DFT results

Calculations on trigonal CaAg₂S₂ (space group P-3m1, no. 164) with r²SCAN yield a static εr of 14.5. With r²SCAN+rVV10, we obtain for hexagonal K₃Ba₃AsP₂ (space group P-62m, no. 189) a static εr of 35.7. Calculations on Ba2CaCl6 (space group Immm) with r²SCAN+rVV10 yield a static εr of 8.6. Calculations on cubic Na₄Sn₃O₈ (space group P4₁32, no. 213) with r²SCAN yield a static εr of 8.5.